Computed values

We ran r2SCAN on CoPtO2 delafossite and found that its net magnetization is 0.00 μ_B/atom.
When FeIn2GaSe4 (P1) is calculated with r2SCAN+rVV10, averaged at 300 K, the avg. m_h* is 0.75 m₀.
When NdTbO3 (P3m1) is calculated with r2SCAN, the formation enthalpy is -3.71 eV atom⁻¹.
When Na3Dy2(BO3)3 (Amm2) is calculated with r2SCAN (remark: 4f moments left out), the net magnetization is 0.00 μ_B/atom.
When Li8Pb3 (R-3m) is calculated with r2SCAN, from the Fermi surface, the average plasma frequency is 3.97 eV.
When RbTlAl2Te4 (I422) is calculated with r2SCAN, the ε_∞ is 7.39.
When CsZn4As3 (P4/mmm) (temperature: 300) is calculated with r2SCAN, the phonon thermal conductivity κ_ph in the direction where it is highest, from the Boltzmann equation with r2SCAN at 300 K is 1.98 W m-1 K-1, the lattice contribution to the thermal conductivity at 300 K (directional average, single isotope per element, r2SCAN + BTE) is 1.52 W m-1 K-1, the r2SCAN average phonon linewidth-to-frequency ratio at 300 K is 6.7 %, the proportion of the phonon thermal conductivity due to interband tunnelling at 300 K in r2SCAN is 11 %, the Γ_4ph/Γ_total of heat-carrying phonons at 300 K (r2SCAN, BTE) is 17 % and the mean free path above which phonons carry half of the heat at 300 K (Boltzmann transport, r²SCAN) is 7.6 nm.
When V3IrB4 (P-6m2) is calculated with r2SCAN, the formation enthalpy is -0.70 eV atom⁻¹.